Calculated properties

At the PET-OMat-S (machine-learned potential) level, rhombohedral InGa$_{2}$Al$_{2}$N$_{5}$ [#160] shows a modulus of rigidity (Hill average) of 95.40 GPa, a Hill Young's modulus E$_{H}$ of 239.3 GPa, a second-order elastic constant C$_{11}$ of 307.4 GPa, a second-order elastic constant C$_{12}$ of 92.45 GPa, a second-order elastic constant C$_{13}$ of 73.65 GPa and a second-order elastic constant C$_{33}$ of 366.9 GPa.
At the PBE level, monoclinic TiNiGeSi [#6] (+1.6% biaxial strain in (001), no Poisson relaxation) shows a mean density of states in a window of roughly ±0.2 eV centred on E$_{F}$ of 0.628 states/eV per atom, an E(ε) − E(0) of 6.247 meV per atom and an average in-plane stress (tensile positive) of 4.089 GPa.
At the MEAM (force field) level, rhombohedral NiAl [#166] (C2/m symmetry prior to optimization) shows a bulk elastic modulus of 137 GPa. In experiments on NiAl (Pm-3m), the bulk modulus is 166 GPa.
At the r2SCAN level, trigonal HfTa$_{2}$C$_{3}$ [#164] (biaxially strained by -3.6% in the (0001) plane) shows a calculated E$_{gap}$ of 0.00 eV.
According to PBE, NbN [Fm-3m] (remark: without LO-TO splitting) has a highest phonon wavenumber at q = 0 (without LO–TO splitting) of 374 cm^-1.
At the PBE+U level, monoclinic TlCrRhO$_{4}$ [#15] shows a mean atomic volume of 14.6 Å³ per atom.
According to r2SCAN, orthorhombic Sr$_{2}$ZrTiO$_{6}$ [#25] (6 GPa) has a maximum first-shell Sr–neighbour separation r$_{max}$ of 3.071 Å and a relative change in volume ΔV/V$_{0}$ of -3.592 %.
According to PBEsol, monoclinic ordered W$_{0.125}$Mo$_{0.875}$ [#10] has a mean atomic volume of 15.4 Å³ per atom.
At the PBEsol level, tetragonal RhCo$_{2}$CuAl$_{2}$ [#115] shows a net spin moment of 0.55 μ_B/atom.
According to PBE, wurtzite InSb (+1.6% biaxial strain in (0001), no Poisson relaxation) has an E(ε) − E(0) of 5.008 meV per atom and an average in-plane stress (tensile positive) of 1.342 GPa.
At the PBE level, monoclinic IrPdCo$_{2}$Ge$_{4}$ [#6] (remark: doubtful) shows a mean density of states in a window of roughly ±0.2 eV centred on E$_{F}$ of 0.446 states/eV per atom.
According to r2SCAN, rhombohedral Zr$_{5}$Al$_{2}$C$_{3}$ [#166] has a formation enthalpy of -0.85 eV atom⁻¹.
According to PBE+D4, trigonal S [#152] (biaxially strained by +0.8% in the (11$\bar{2}$0) plane) has an E(ε) − E(0) of 0.682 meV per atom and an average in-plane stress (tensile positive) of 0.599 GPa.
According to GFN1-xTB (tight binding), In2PAs [F-43m] (-2.4% biaxial strain in the (001) plane) has a mean atomic volume of 26.8 Å³ per atom.
At the PBE+D3(BJ) level, trigonal PbGa$_{4}$Te$_{7}$ [#164] (-4.5% biaxial strain in (0001), no Poisson relaxation) (remark: doubtful) shows an E(ε) − E(0) of 45.06 meV per atom.
At the r2SCAN level, trigonal Ru$_{3}$Co$_{2}$Ni [#164] (with the lattice vectors of Fe$_{3}$Co$_{2}$Ni) shows a mean density of states in a window of roughly ±0.2 eV centred on E$_{F}$ of 0.836 states/eV per atom, a spin polarisation near the Fermi level of 13.05 % and a maximum spin magnetic moment on a single atom of 1.899 Bohr magnetons.
At the PET-OMat-S (machine-learned potential) level, NiAgCu2 [P-3m1] (remark: without LO-TO splitting) shows a highest phonon wavenumber at q = 0 (without LO–TO splitting) of 262 cm^-1.
According to PBEsol, a 2D slab of CrSnTe$_{3}$ has an E$_{vac}$ − E$_{VBM}$ of 4.83 eV.
At the TPSS level, monoclinic Zn$_{2}$Sn$_{2}$GeO$_{8}$ [#12] shows a calculated E$_{gap}$ of 1.23 eV.
At the LAK level, B2 MgPd (+3% strain along the [001] axis, no transverse cell relaxation) shows a mean density of states in a window of roughly ±0.2 eV centred on E$_{F}$ of 0.418 states/eV per atom and a stress along the uniaxial loading direction (positive for tension) of 2.037 GPa.
At the r2SCAN level, Mo2Pt3Pd [Pmm2] (-1% biaxial strain in the (001) plane) shows a mean density of states in a window of roughly ±0.2 eV centred on E$_{F}$ of 0.574 states/eV per atom.
At the PBEsol level, B20 MnSi [P213] (+1.6% uniaxial strain along [111], other dimensions held) shows a ⟨d$_{NN}$⟩ of 2.270 Å, a minimum first-shell distance around Si of 2.264 Å and a maximum first-shell Si–neighbour separation r$_{max}$ of 2.805 Å.
According to r2SCAN, tetragonal ordered Zr$_{0.5}$Ti$_{0.5}$N [#123] (6 GPa) has a lowest optical-branch frequency at the BZ center (negative for an imaginary mode) of 231.3 cm^-1.
According to PBE, hexagonal ErMn$_{6}$Sn$_{4}$Ge$_{2}$ [#191] has a formation enthalpy of -0.21 eV atom⁻¹.